Computed values

At the LDA level, Cs<sub>2</sub>Rb<sub>4</sub>Au<sub>6</sub>SbAs<sub>3</sub> (space group Pm) (remark: doubtful: it includes the strain energy of another functional's geometry) shows a ΔE<sub>mix</sub> vs. R-3m CsRb<sub>2</sub>Au<sub>3</sub>Sb<sub>2</sub> and R-3m CsRb<sub>2</sub>Au<sub>3</sub>As<sub>2</sub> of 4.477 meV atom⁻¹.